At the DFT-PBE level, a two-dimensional crystal of SnSb2Te4 (ε_biax = +0.75% in plane) shows an effective mass of electrons of 0.10 m_0. At the DFT-PBEsol level, trigonal InNb2AsS4 in P-3m1, no. 164 (remark: doubtful: it includes the strain energy of another functional's geometry) shows a heat of formation of -0.9 eV atom⁻¹.